Simulation summary

clean Ru(0001), reaction Ru(EtCp)2 → C14H17Ru* + H* (by C-H scission; Ru(EtCp)2 = bis(ethylcyclopentadienyl)ruthenium) at a full inhibitor layer of butyl(dimethylamino)dimethylsilane (bound by SiMe2(nBu)(NMe2) → SiC8H20N* + ½ H2; 1.9 per nm²), less one molecule per cell,, 1.57 nm² cell | r2SCAN+rVV10 (remark: not checked against measurements; an unconfirmed saddle; the inhibitors move aside, over an unknown barrier) | E_TS relative to the separated reactants -0.16 eV | transition-state energy relative to the adsorbed state 0.73 eV | shift of the transition-state energy by the inhibitor, inhibited less uninhibited surface, each at its best site 2.13 eV
β-Si3N4(0001) functionalized with Si-H (6.0 nm⁻²) and NH (6.0 nm⁻²), (cyclopentadienyl)tris(dimethylamido)hafnium adsorbed, 1.50 nm² cell | r2SCAN+rVV10 | supercell dipole moment change due to adsorption, positive when the positive end points to the vacuum 0.07 e Å | zero-point energy correction to the adsorption energy 0.02 eV | harmonic ΔS of adsorption at 250 °C and 1 bar -207 J/(mol K)
bare TiN(100), Mo(CO)6 adsorbed, 1.16 nm² cell | transition-state theory on rev-vdW-DF2//r2SCAN+rVV10 (remark: not checked against measurements) | activation energy for molecular desorption from the Arrhenius equation at 250 °C 1.05 eV | log10(k_des/s⁻¹) for molecular desorption at 150 °C 7.0 | log10(k_des/s⁻¹) for molecular desorption at 250 °C 9.4 | log10(k_des/s⁻¹) for molecular desorption at 350 °C 11.0 | log10(k_des/s⁻¹) for molecular desorption at 450 °C 12.1
amorphous HfO2 with 6.7 OH per nm², reaction Hf(NMe2)4 → HfC8H24N4(H)* (in which the surface's O-H bond parts, with what it took from the surface in brackets; Hf(NMe2)4 = tetrakis(dimethylamido)hafnium) at a full inhibitor layer of isopropanol (bound by iPrOH + OH* → C3H7O* + H2O; 5.0 per nm²), 1.19 nm² cell | r2SCAN+rVV10 (remark: one patch of a glass that a learned potential made) | Bader atomic charge of the O atom taking part in the reaction, at the transition state -1.31 e | Bader atomic charge of the H atom taking part in the reaction, at the transition state 0.56 e | Bader atomic charge of the N atom taking part in the reaction, at the transition state -1.21 e
SiO2(101) (α-cristobalite, 4.9 Si-H/nm²), reaction Si-H* + Hf(NEtMe)4 → Si-Hf(NEtMe)3* + HNEtMe (Hf(NEtMe)4 = tetrakis(ethylmethylamido)hafnium), 1.63 nm² cell | ωB97M-V//r2SCAN+rVV10 (remark: not checked against measurements) | reaction energy to the adsorbed products, relative to the separated reactants -0.01 eV | net reaction energy with reactants and products at infinite separation 0.41 eV | energy required to desorb the gaseous product 0.42 eV
clean W(110), reaction HfCp(OMe)3 → C8H13HfO3* + H* (by C-H scission; HfCp(OMe)3 = (cyclopentadienyl)trimethoxohafnium) at a full inhibitor layer of aniline (bound by aniline → C6H6N* + ½ H2; 2.7 per nm²), 1.48 nm² cell, gas at 10 Pa | transition-state theory on r2SCAN+rVV10 (remark: not checked against measurements; with estimated vibrations) | log10 of the pre-exponential factor for the reaction from the adsorbed state in s⁻¹ at 250 °C 7.1 | log10 of the first-order rate constant for reaction of the adsorbed species, in s⁻¹, at 250 °C -0.9
amorphous Al2O3 with 7.2 OH per nm², reaction SiMe2Cl2 → SiMe2Cl* + Cl* (with one of the surface's OH pulled off it and onto the Si in the product's settled form, so that the unit has no bond to the surface; SiMe2Cl2 = dichlorodimethylsilane), 1.11 nm² cell | r2SCAN+rVV10 (remark: one patch of a glass that a learned potential made; the slab has a lower form) | Si–O separation at the saddle point for the bond that forms 1.96 Å | Cl–Al separation at the saddle point for the bond that forms 2.54 Å | Si–Cl separation at the saddle point for the bond that breaks 2.36 Å | lower bound on ν_imag of the transition state 68 cm-1
clean Cu(111), RuO4 adsorbed, 0.88 nm² cell | r2SCAN+rVV10 | d_min(Ru_molecule–Cu_surface) 2.66 Å